Calculated properties

| Crystal | Symmetry | System | Method | Remark | Result |
|---|---|---|---|---|---|
| MgZnTe2 | I-42d | - | r2SCAN+rVV10 | - | ΔE_f -0.8 eV per atom |
| FeSc2Ge2 | Immm | - | hybrid DFT (HSE06) | - | magnetic moment 0.5 Bohr magnetons per atom |
| AgTl3Te2 | P21/c | (010) surface, 11.1 Å film | PET-OMAD-S (machine-learned potential) | - | E_surf 0.3 J m⁻² |
| NbAuAl | P6_3/mmc, No. 194 | - | DFT (r2SCAN) | - | density of electronic states g(E) within roughly 0.2 eV on either side of the Fermi level 0.611 states/eV per atom |
| In15Ga9Te12As2Se10 | Cm, No. 8 | far pair | HSE06+D3(BJ) | doubtful: the moment doesn't fit the electron count, so bands are partly filled on this k-mesh | computed electronic gap between occupied and empty levels 0.000 eV; cell spin magnetic moment 1.5 μ_B; maximum local spin moment 0.231 μ_B |
| YFeC | P4_2/mmc, No. 131 | V_C⁰ center, 24-atom cell | r2SCAN+rVV10 | - | density of electronic states g(E) within roughly 0.4 eV on either side of the Fermi level 0.559 states/eV per atom; spin polarization P close to the Fermi level -43.45 %; cell spin magnetic moment 14.51 μ_B; maximum local spin moment 2.751 μ_B |
| IrSi | P21/c | (100) surface, 12.6 Å film | hybrid DFT (HSE06) | - | computed bandgap energy 0.0 eV |
| Pd6AgZn2 (001) | Fmmm, No. 69 | 12.0 Å film | DFT (PBEsol) | - | density of electronic states g(E) within roughly 0.2 eV on either side of the Fermi level 0.651 states/eV per atom |